- gaseous GaH, name: gallium monohydride: binary-encounter-Bethe (BEB) theory on Hartree-Fock orbitals with an ωB97M-V threshold (remark: this method missed its lab check) total electron-impact ionization cross section at the peak 4.26 Å²
- gaseous Mo(Me-amd)2, name: bis(N,N'-dimethylacetamidinato)molybdenum: binary-encounter-Bethe (BEB) theory on G0W0 levels//ωB97X-D3(BJ) (remark: not checked against measurements) total electron-impact ionization cross section at the peak 40.8 Å², E(σ_max) for electron-impact ionization 70 eV